Simulation summary

When WLa2S6 (R-3, No. 148) (at 3 GPa) is calculated with PBE, the mean atomic volume is 21.3 Å³/atom. We ran PET-MAD-S 1.6+D3(BJ) (machine-learned potential) on Al3AsSb2 (P3m1) (+3% biaxial strain in the (11-20) plane) and found that its mean atomic volume is 28.0 Å³/atom. When ordered MoSe1.5Te0.5 (P3m1, No. 156) is calculated with LDA, the mean atomic volume is 20.3 Å³/atom. When HgCd5S3Se3 (Cm, No. 8) (+2% biaxial strain in the (001) plane) is calculated with MACE-MPA-0 (machine-learned potential), the mean atomic volume is 28.8 Å³/atom.